Calculated properties

Calculations on Zr_Hf in cubic HfVMn4 (F-43m) (substituted fraction x = 1/4) with PBEsol+DMFT yield a largest paramagnetic-state d-shell local moment at long times of 0.619 μB and a maximum short-time (τ = 0) d-shell moment of 2.090 μB.
Calculations on a nanosheet of monoclinic Hf2VSe3Te3 (Cm) (thickness of 2 layers) with rVV10 yield a DOS within ~0.2 eV of E_F of 0.476 states/eV per atom, a spin polarisation near the Fermi level of 69.49 % and a maximum atom-resolved spin moment of 1.491 μB.
Calculations on tetragonal Sc5GeS4(110) (I4/m) (film 11.7 angstroms in thickness) with PET-OMat-S (machine-learned potential) yield a surface formation energy of 0.75 J m⁻².
With PBEsol, we obtain for cubic CaScZnGa(110) (F-43m) (film 9.7 angstroms in thickness) a surface formation energy of 1.00 J m⁻².
With rev-vdW-DF2, we obtain for orthorhombic LaIrIn2 (Cmcm) a DOS within ~0.2 eV of E_F of 0.540 states/eV per atom.
Calculations on neutral V_In (site 2 of 7) in monoclinic In7GaSe7S (Pm) (32-atom host supercell, chemical potentials taken from the elemental phases) with r²SCAN+D4 yield a ΔE_f of 2.89 eV.
With r2SCAN, we obtain for Br_S in tetragonal ordered CuS0.5Te0.5 (P4mm) (25% Br doping) a DOS within ~0.4 eV of E_F of 0.532 states/eV per atom.
With r2SCAN, we obtain for neutral V_Mg in tetragonal MgZr3Ti2 (P4/mmm) (periodic cell with 24 atoms) a DOS within ~0.4 eV of E_F of 1.126 states/eV per atom.
Calculations on Au_Pt in tetragonal Pt2Cu3 (P4_2/m) (substituted fraction x = 1/12) with r²SCAN+SOC yield a DOS within ~0.4 eV of E_F of 0.531 states/eV per atom.
With WC, we obtain for tetragonal ZnAl3(110) (P4/mmm) (film 10.0 angstroms in thickness) a vacuum work function of 4.40 eV.
With HSE12s, we obtain for neutral Ni_Ga in trigonal LaNi3GaB (P-31m) (periodic cell with 36 atoms) a DOS within ~0.4 eV of E_F of 0.445 states/eV per atom.
With r²SCAN+SOC, we obtain for neutral V_Te (6-fold site) in tetragonal Ca6LaTe8 (I4/mmm) (periodic cell with 30 atoms) a DOS within ~0.4 eV of E_F of 0.024 states/eV per atom.
Calculations on tetragonal ordered Mg2In2.5Ga0.5 (P4/mmm) with LDA yield a computed E_gap of 0.00 eV.
Calculations on tetragonal Ba4ZnAl (P4/mmm) with HSEsol yield a DOS within ~0.4 eV of E_F of 0.771 states/eV per atom.
Calculations on neutral Fe_i in trigonal RaFeTeO6 (P312) (27-atom host supercell, chemical potentials taken from the elemental phases) with r²SCAN+rVV10 (remark: doubtful: the reference from which the result counts may be unsound) yield a ΔE_f of -0.53 eV.
Calculations on monoclinic V5Au (P2/m) with PBEsol (remark: doubtful: it relaxed to a cell whose proportions differ from the given one's by over 8%) yield a bulk modulus of 203 GPa.